{"compound": "AlLuSn", "space_group": "P-6m2, No. 187", "method": "GGA-PBEsol", "computed energy gap [eV]": 0.00}